Calculated properties

Within DFT (PBEsol), ordered GaAs0.2Sb0.8 (I-4m2) (+2% biaxial strain parallel to (110)) is found to have an energy relative to the unstrained structure of 5.780 meV per atom and a ⟨σ_∥⟩ (tension positive) of 1.624 GPa. cubic perovskite CsCdF3 (Pm-3m) (under uniaxial strain of +2.4% in the [001] direction) was studied in CHGNet 0.3.0+D3(BJ) (machine-learned potential), where its energy relative to the unstrained structure equals 2.170 meV per atom and its longitudinal stress in uniaxial tension (+) or compression (−) equals 1.567 GPa. Within r2SCAN+rVV10, Ge4SSe2Te (Pm) (under uniaxial strain of -0.75% in the [100] direction) is found to have an energy relative to the unstrained structure of 0.107 meV per atom and a longitudinal stress in uniaxial tension (+) or compression (−) of -0.150 GPa. γ-TiCu (+1.5% biaxial strain parallel to (001)) was studied in EAM (force field), where its energy relative to the unstrained structure equals 1.523 meV per atom and its ⟨σ_∥⟩ (tension positive) equals 1.075 GPa. Within MACE-MPA-0 (machine-learned potential), Bi2O2Se (I4/mmm) (-1.6% biaxial strain parallel to (001)) is found to have an energy relative to the unstrained structure of 5.681 meV per atom and a ⟨σ_∥⟩ (tension positive) of -3.011 GPa. YSc (P-6m2) (under uniaxial strain of -0.75% in the [0001] direction) was studied in PET-MAD-S 1.6 (machine-learned potential), where its energy relative to the unstrained structure equals 0.319 meV per atom and its longitudinal stress in uniaxial tension (+) or compression (−) equals -0.486 GPa. Within MACE-MPA-0 (machine-learned potential), Cu2CoMnO4 (I-4m2) (+1% biaxial strain in the (001) plane, other dimensions held) (remark: doubtful: it relaxed to a cell whose proportions differ from the given one's by over 8%) is found to have an energy relative to the unstrained structure of 2.803 meV per atom and a ⟨σ_∥⟩ (tension positive) of 4.169 GPa. InAl2N3 (P3m1) (-1.5% biaxial strain parallel to (0001)) was studied in DFT-LDA, where its energy relative to the unstrained structure equals 6.547 meV per atom and its ⟨σ_∥⟩ (tension positive) equals -6.065 GPa. Within PET-OMat-S (machine-learned potential), InGaAsSb (Pmm2) (-1.6% biaxial strain parallel to (100)) is found to have an energy relative to the unstrained structure of 4.474 meV per atom and a ⟨σ_∥⟩ (tension positive) of -1.526 GPa. Within PET-MAD-S 1.6 (machine-learned potential), SnGeSi2O8 (C2) (-1.5% biaxial strain parallel to (001)) is found to have an energy relative to the unstrained structure of 0.870 meV per atom and a ⟨σ_∥⟩ (tension positive) of -0.597 GPa. Within MACE-MPA-0 (machine-learned potential), Hf2NbCr2N5 (R3m) (-2% biaxial strain in the (0001) plane) is found to have an energy relative to the unstrained structure of 10.59 meV per atom and a ⟨σ_∥⟩ (tension positive) of -8.244 GPa. InGaAs2 (R3m) (-3% biaxial strain in the (0001) plane) was studied in PET-OMAD-S+D3(BJ) (machine-learned potential), where its energy relative to the unstrained structure equals 18.25 meV per atom and its ⟨σ_∥⟩ (tension positive) equals -4.082 GPa. Within SevenNet-0 (machine-learned potential), In3Cu5O4 (Cm) (-2% biaxial strain parallel to (010)) is found to have an energy relative to the unstrained structure of 1.705 meV per atom and a ⟨σ_∥⟩ (tension positive) of -0.762 GPa. Within MACE-MPA-0 (machine-learned potential), Ti2MoFe (P2/m) (under uniaxial strain of -2% in the [001] direction) is found to have an energy relative to the unstrained structure of 2.686 meV per atom and a longitudinal stress in uniaxial tension (+) or compression (−) of -2.952 GPa. Mg5Co9P7 (P-6) (under uniaxial strain of -1% in the [0001] direction) was studied in PET-OMat-S (machine-learned potential), where its energy relative to the unstrained structure equals 0.554 meV per atom and its longitudinal stress in uniaxial tension (+) or compression (−) equals -1.357 GPa. Within DFT-LDA, TlInS2-II (R-3m) (sheared by +2.25% between the [0001] and [11-20] axes) is found to have an energy relative to the unstrained structure of 1.091 meV per atom and a shear stress τ of 0.679 GPa.